1. Ir2ZnSi [Fm-3m]: r2SCAN meta-GGA ⟨q<sub>Bader</sub>⟩(Ir) -0.92 e, ⟨q<sub>Bader</sub>⟩(Zn) 0.68 e, ⟨q<sub>Bader</sub>⟩(Si) 1.16 e